First-principles data

Formula & Space group & Case & measured & Functional & Remark & Defect formation enthalpy ΔH$_f$ [eV] \\
\hline
fcc aluminium & - & neutral single vacancy ($\mathrm{V_{Al}}$), 27 atoms per supercell, pure elements as reference & Al (fcc, Fm-3m): vacancy formation energy 0.67 eV & LDA & doubtful: it includes the strain energy of another functional's geometry & 0.69 \\
elemental silicon & I4$_1$/amd, tetragonal & neutral oxygen in an interstitial position ($\mathrm{O_{i}}$), +1% biaxial (001) strain, 32-atom supercell, elemental reference states & - & MACE-MPA-0 (machine-learned potential) & - & -2.45 \\
ZnS & I-4m2 & neutral Zn vacancy, under -1.2% of biaxial strain in the (001) plane, 32-atom cell, S-rich & - & GGA-PBE & - & 2.42 \\
InAlO3 & R3c & neutral In-on-Al antisite, 40-atom cell, from the pure elements & - & MACE-MPA-0 (machine-learned potential) & - & 4.31 \\
wurtzite aluminum monophosphide & - & neutral interstitial phosphorus ($\mathrm{P_{i}}$), aluminum-rich, 36 atoms/cell & - & GGA-PBE & doubtful: it includes the strain energy of another functional's geometry & 4.42 \\
tantalum tungsten molybdenum selenide TaWMo$_2$Se$_8$ & Pmm2, orthorhombic & neutral molybdenum-site vacancy ($\mathrm{V_{Mo}}$) (site 2 of 2), 24 atoms per supercell, pure elements as reference & - & PBE+D3(BJ) & - & 5.29 \\
cadmium zinc oxide CdZn$_6$O$_7$ & C2/m, monoclinic & neutral zinc-site vacancy ($\mathrm{V_{Zn}}$) (site 2 of 3), 42 atoms per supercell, pure elements as reference & - & SevenNet-0 (machine-learned potential) & - & 3.01 \\
tungsten molybdenum sulfide W$_3$MoS$_8$ & Pmm2, orthorhombic & neutral sulfur-site vacancy ($\mathrm{V_{S}}$) (site 3 of 4), 24 atoms per supercell, pure elements as reference & - & PBE+D3(BJ) & - & 3.45 \\